When Zr$_{5}$Sb$_{3}$N in P6$_{3}$/mcm is calculated with DFT (r2SCAN), the net spin moment is 0.00 μ_B/atom. We ran r2SCAN+rVV10 on TaTe4S2 in P1 and found that its net spin moment is 0.00 μ_B/atom.